hexagonal GaN, B_Ga–B_Ga pair, charge +1, spin 1/2, about C1 symmetry, nucleus: Ga with 4 N at 1.93 to 1.99 Å, 4.36 Å from the atom with the most spin by PBEsol on HSE06 geometries => ⁶⁹Ga quadrupole coupling constant 9.61 MHz, spin density integrated over the atom's Voronoi cell 0.016 electrons